First-principles data

## bare (0001) face of ruthenium, reaction Ti(NMe2)4 → Ti(NMe2)3* + NMe2* (Ti(NMe2)4 = tetrakis(dimethylamido)titanium), 1.01 nm² cell
rev-vdW-DF2//r2SCAN+rVV10 results
remark: r2SCAN+rVV10 missed its lab check on barriers; crowded by its periodic images
activation barrier (from the adsorbed state): 0.71 eV